Crystal & Space group & Case & Functional & Volume per atom [Å³/atom] \\
\hline
trigonal AlSc$_{2}$N$_{3}$ & P$\bar{3}$m1, no. 164 & P$\bar{3}$m1 configuration, 17% heteroatomic pairs & PBEsol & 10.2 \\